First-principles data

Compound & Case & Functional & Remark & Reaction energy of the ligand's uptake [eV] \\
\hline
bare wurtzite ZnO(10-10) & reaction ZnCl2(NMe3)* + NMe3(g) → ZnCl2(NMe3)2* at a top Zn atom (originally bonded to 3 O), 1.34 nm² cell & HSE06-D3(BJ)//r2SCAN+rVV10 & not checked against measurements; a state may be metastable & -0.57 \\